DFT results

compound & symmetry & case & functional & remark & total magnetization of the cell [μ_B] & largest atomic spin magnetic moment [μ_B] \\
\hline
hexagonal lithium manganese borate & - & Pb replacing Li, on 1 of 6 sublattice sites & BEEF-vdW & not the ground state & 29 & 4.486 \\
I (elemental iodine) & C2 & substitutional Se (site 3 of 4), on 1 of 24 sublattice sites & r2SCAN+D3(BJ) & - & 1 & 0.421 \\
Cs4BeP2 & R-3m & neutral Cs vacancy (11-fold site), 28-atom cell & LAK & - & 1 & 0.064 \\
beta-MoSi2 & P6222 & V substituting for Si, 1 in 18 & DFT (PBEsol) & - & 0.992 & 0.769 \\